Calculated properties

SiO₂(101) (α-cristobalite, 4.9 single silanols/nm²), band of the antisymmetric C-H stretch of CH3 bonded to C (4 modes per cell) at the reacting site after the step O-SiMe3* + SiH2(NEt2)2 → O-SiH2(NEt2)* + SiMe3(NEt2) (earlier: SiMe3(NMe2) binds at O-H and loses NMe2 as HNMe2), slab model with a cell area of 1.6 nm²
functional: r²SCAN+rVV10
remark: the product may have lower forms
mean bond distance of the stretching bonds: 1.093 Å
Cartesian interatomic force constant along the bond: 29.9 eV/Å²

amorphous Si3N4 with 4.3 F and 4.3 NH per nm², band of the antisymmetric Si-N stretch of NH bonded to two Si (one mode per cell), slab model with a cell area of 1.2 nm²
functional: rev-vdW-DF2
remark: one small patch, and a learned potential made the glass
mean bond distance of the stretching bonds: 1.695 Å